First-principles data

When MgPdGa6 intermetallic (space group P4/mmm, no. 123) is calculated with MACE-MPA-0 (machine-learned potential), the shear modulus (Hill average) is 7.20 GPa, the Young's modulus (Hill average) is 20.72 GPa, the elastic constant C11 is 59.80 GPa, the elastic constant C12 is 46.45 GPa, the elastic constant C13 is 56.20 GPa and the elastic constant C33 is 100.5 GPa.